HSE06 on r2SCAN geometries run on amorphous InGaZnO4 of low density (5.53 g/cm³), O atom (bonded to 2 In and 1 Ga; 3.89 Å from the defect) at interstitial H (charge -1; as H on metal; nearest metals Zn at 1.6 Å, Zn at 2.0 Å, Zn at 2.6 Å, Ga at 3.1 Å and Ga at 3.2 Å) (remark: such values missed their lab check; a learned potential made the glass; usually not the lowest form at this charge) finished: electric quadrupole coupling constant C_Q of the O-17 nucleus = 5.62 MHz